Within LAK on r2SCAN geometries, a Ga atom (bonded to 4 O; 3.90 Å from the defect) at an O vacancy (charge +2; the missing O was bonded to 1 In, 1 Ga and 1 Zn; nearest metals Zn at 2.2 Å, In at 2.4 Å, Ga at 2.7 Å, Ga at 3.2 Å and Ga at 3.8 Å) in non-crystalline In–Ga–Zn oxide with [In]:[Ga]:[Zn] = 1:4:1 (remark: such values missed their lab check; a learned potential made the glass) is found to have a ⁷¹Ga C_Q of -8.5 MHz.
Within PBEsol, the [010] step on the (100) surface of Pt (Fm-3m) (unreconstructed, one layer high, from the vicinal (401) surface with terraces 7.8 Å wide) (remark: such dipoles came out smaller than the few measured ones) is found to have a step dipole per period along the edge (positive values lower the work function) of 0.193 D.
substitutional Rh at the Mo site 4.6 Å below the Si-terminated (10-11) surface of hexagonal MoSi2 was studied in rev-vdW-DF2, where its height of the rhodium atom over the uppermost atoms of the pristine surface equals -4.65 angstrom, its displacement Δr of Rh from its nominal lattice site equals 0.10 angstrom, its nearest Rh–Si separation equals 2.54 angstrom, its nearest Rh–Mo separation equals 3.10 angstrom, its partial charge on Rh from Bader analysis equals -0.71 e and its maximum host-atom displacement equals 0.13 angstrom.
the uncharged aqueous species [Sc(C2O4)(OH)(H2O)4] (pentagonal bipyramidal, singlet, ligand bound by 2 carboxyl O; ligand, in any protonation state: oxalate) was studied in B3LYP-D4/C-PCM with 12 explicit outer waters, where its mean Sc–O_carboxyl distance equals 2.175 angstrom, its average Sc–OH bond length equals 2.000 angstrom, its mean Sc–O(aqua) distance equals 2.257 angstrom, its number of hydrogen bonds donated to outer-sphere water molecules equals 6 and its number of H-bonds accepted from outer-shell waters equals 6.
Within transition-state theory on rev-vdW-DF2 on r2SCAN+rVV10 geometries, one Ne atom on free-standing graphene with a divacancy whose 4 rim atoms each carry one H (remark: not checked against measurements; rough, by a factor of ten or more; no tunnelling) is found to have a log10(rate/s⁻¹) for single-pore barrier crossing from the gas (p = 1 bar, T = 25 °C) of -48.1 and a log10(rate/s⁻¹) for single-pore barrier crossing from the gas (p = 1 bar, T = 400 °C) of -17.9.
Within r2SCAN with semicore states, an O atom (bonded to 3 Ga at 1.83 to 2.01 Å) (the highest in coupling of 5 such) in amorphous Ga2O3 (defect-free, quenched sample 6) (remark: such values missed their lab check; a learned potential made the glass) is found to have a C_Q (e²qQ/h) of ¹⁷O of 6.34 MHz.
The etch step (*O)3Si(OCH3) + HCl(g) → (*O)3SiCl + CH3OH(g) (HCl replacing OCH3) on α-cristobalite SiO2 (101) slab, OCH3 coverage 4.9 nm⁻² (1.63 nm² cell) was studied in HSE06-D3(BJ)//r2SCAN+rVV10 with a CCSD(T) cluster correction (remark: r2SCAN+rVV10 missed its lab check on barriers), where its activation energy E_a with respect to the adsorbed reactant state equals 1.42 eV, its E_TS (relative to separated reactants) equals 1.14 eV, its activation energy of the reverse reaction starting from the adsorbed products equals 1.13 eV and its overall E_a (max. rise from any state to a later one, incl. desorption) equals 1.42 eV.
an O vacancy with 2 N in place of 2 O beside it near the interface of amorphous Al2O3 on β-Ga2O3(-201) (1.1 Å into the β-Ga2O3 from interface 1) was studied in HISS (remark: one site in one model; involves a charge at which two N have bonded as N2 or its anion; the defect moves or rebonds away from this site; includes a wider rearrangement of the stack; a broken-symmetry spin state; the same calculation in HSE06 missed its lab check), where its (+6/+2) charge-state transition level above the valence-band edge of β-Ga2O3 equals 2.34 eV and its (+4/+2) charge-state transition level above the valence-band edge of β-Ga2O3 equals 2.28 eV.
Within DD-RSH-CAM, the point defect Pt_i in cubic CdS (F-43m) (remark: a lower state may be missing; spin-orbit coupling matters here, and is left out; less sure for a partly filled d or f shell; this method missed its lab check) is found to have a (+1/+2) thermodynamic transition level above the valence band edge of 0.71 eV, a (+1/+2) thermodynamic transition level below the conduction band edge of 1.97 eV, a (0/+1) thermodynamic transition level above the valence band edge of 1.18 eV and a donor ionization energy (0/+1) of 1.50 eV.
Within RPBE, bulk diffusion of W in Cu (remark: the same calculation in r2SCAN missed its lab check) is found to have a substitutional W energy relative to the most stable W site there of 0.00 eV and a relative stability of the W_Cu–V_Cu pair (energy above the most stable W state there) of 0.97 eV.
Within r2SCAN ΔSCF on r2SCAN+rVV10 geometries, a Cl atom (in Cl3Si; bonded to Si; accepting 2 H bonds from N; one of 3 alike) of the adsorbed product of the step N-H* + SiCl4 → N-SiCl3* + HCl on TiN(111) with NH adsorbed at 100% of the lattice positions that the next N atoms would occupy (coverage 1.08 per nm²) (remark: its lab check passed, but had no case like this; an idealized termination; the product may have lower forms) is found to have a Cl 2p3/2 binding energy (referenced to the Fermi level, calibrated to one measured line) of 200.58 eV.
The C_Si–C_Si complex in β-CSi (in its lowest form at each charge) was studied in HSE06 (remark: the pair may not be bound; not checked against measurements), where its relaxation volume of the defect with charge 0 equals -19.8 Å³, its (dE_f/dε_∥)_min over orientations, (001) biaxial strain, tension positive, q = 0 equals 371 meV/%, its max. slope of formation energy vs. (001) biaxial tensile strain across orientational variants of the defect, charge 0 equals 400 meV/%, its strain derivative of the defect formation energy for uniaxial stress along [110] (tensile strain positive), charge state 0, minimum over defect orientations equals 196 meV/% and its rate of change of the formation energy with uniaxial-stress tensile strain along [110], q = 0, highest value over orientations equals 215 meV/%.
Within ωB97M-V//ωB97X-D3(BJ), the gas-phase dissociation InMe2(iPr-amd)⁺ → InMe2⁺ + iPr-amd (iPr-amd: N,N'-diisopropylacetamidinato) (remark: not checked against measurements) is found to have a dissociation energy D_0 of 2.55 eV.
Within r2SCAN on HSE06 geometries, the point defect K_Al in w-AlN (charge +1, spin 3/2, about C3v symmetry, nucleus: K with 5 N at 2.33 to 2.92 Å, part of the defect, 2.33 Å from the atom with the most spin) (remark: a state with opposed spins is lower; the ground state is unsure; the isotropic part lacks core polarization) is found to have a ³⁹K isotropic hyperfine parameter a of 16.7 MHz and an anisotropic ³⁹K hyperfine constant b (A∥ = a + 2b) of -1.42 MHz.
Within LAK on r2SCAN geometries, an H atom (neighbours Zn at 1.60 Å (which has 3 O), Zn at 1.73 Å (3 O); nearest O at 2.74 and 2.92 Å) at an O vacancy holding one H (charge -1; as H on metal; the missing O was bonded to 1 In and 2 Zn; nearest metals Zn at 1.7 Å, Zn at 1.9 Å, In at 2.3 Å, Ga at 3.3 Å and Ga at 3.7 Å) in non-crystalline In–Ga–Zn oxide with [In]:[Ga]:[Zn] = 1:2:1 (remark: such values missed their lab check, which had only other elements; a learned potential made the glass; metals trap two of the electrons, and in HSE06 such forms are almost never as stable as charge +1) is found to have a ²H QCC (C_Q) of 0.066 MHz and a quadrupolar asymmetry parameter η_Q of 0.52.
Within PBEsol, Be-doped rock-salt ZnO (4 Be replacing Zn in 16 formula units) (one quasi-random cell, stress-free, space group P1, pseudocubic axes a ≤ b ≤ c) (remark: not checked against measurements; the rock-salt cell is probably only metastable; the rock-salt cell is far from its ideal form; functionals give different forms of the rock-salt cell; includes local shifts around the defects) is found to have an average polar shift of Zn in the a direction of 0.009 angstrom, a b component of the average Zn polar displacement of 0.069 angstrom, a mean Zn polar displacement ⟨u_c⟩ of 0.311 angstrom and a P_ion (formal charges) of 34.8 μC cm⁻².